Simulation summary

At the PET-OMat-S (machine-learned potential) level, monoclinic Mg2Ir2Ga3 (C2/m, No. 12) (under biaxial strain of +2.4% in the (001) plane, other dimensions fixed) shows a ΔE vs. the undeformed cell of 11.22 meV/atom and an avg. in-plane stress (+ = tension) of 4.035 GPa.

According to hybrid DFT (HSE06), tetragonal tungsten(VI) dioxydibromide (P4/mmm, No. 123) has a computed minimum direct band gap of 1.000 eV.

At the PET-MAD-S 1.6 (machine-learned potential) level, TaW4MoN6 (P-6m2) shows a heat of formation of -0.41 eV/atom.

At the HLE17 level, tetragonal NdPd2Sn2 (I4/mmm, No. 139) (remark: doubtful: the run may have ended in a false, metastable or unconverged electronic or spin state) shows a magnetic moment of 0.85 μ_B/atom.